We ran r2SCAN+D3(BJ) on La2CCl2 in #164 and found that its elastic stiffness c13 is 15.47 GPa, its elastic stiffness c33 is 33.89 GPa, its elastic stiffness c44 is 10.35 GPa and its Poisson's ratio (Voigt–Reuss–Hill average) is 0.281.